HgAl2GeI8 (C2/m) by r²SCAN+rVV10 → quadrupole coupling size (Ge) 1.31 MHz, highest NQR line (Ge) 0.219 MHz
CuMgO2 (I41/amd) by r²SCAN+U → mean spins with what they induce (Cu) 1 μB